Cu4 Sn1 Zn1 (space group No. 12) / PET-MAD-S 1.6 (machine-learned potential) (remark: doubtful: it relaxed to a cell whose proportions differ from the given one's by over 8%) / average volume per atom: 13.7 Å^3/atom
Lu2 Si1 Zn3 (space group No. 69) / HISS / average volume per atom: 18.6 Å^3/atom
As1 B1 In3 P3 (space group No. 156) / LDA / average volume per atom: 22.3 Å^3/atom
Ag1 F6 Rb2 Tl1 (space group No. 12), -2% uniaxial strain along [100] / PET-OMAD-S (machine-learned potential) / average volume per atom: 17.9 Å^3/atom
Mo3 W4 (space group No. 139), -1% uniaxial strain along [110] / PET-MAD-S 1.6 (machine-learned potential) / average volume per atom: 15.8 Å^3/atom
Al1 Ir3 La2 Si4 (space group No. 115), at 1.5 GPa / PBEsol / average volume per atom: 17.5 Å^3/atom
B2 Co2 Fe1 (space group No. 127) / LAK (remark: doubtful: it relaxed to a cell whose proportions differ from the given one's by over 8%) / average volume per atom: 8.9 Å^3/atom
TaMoRh2 (space group P4/mmm), at 2.5 GPa / SevenNet-l3i5 (machine-learned potential) / average volume per atom: 15.3 Å^3/atom
pyrite-type GeN2, -1% biaxial strain in the (001) plane / r2SCAN / average volume per atom: 8.4 Å^3/atom
PbWF6 (space group R-3) / PBEsol / average volume per atom: 17.6 Å^3/atom
Ba1 Ca2 Mg1 O8 Si1 Sn1 (space group No. 143) / PBEsol / average volume per atom: 13.3 Å^3/atom
Ba1 Nb1 O6 Sr2 (space group No. 12) / PBEsol / average volume per atom: 16.2 Å^3/atom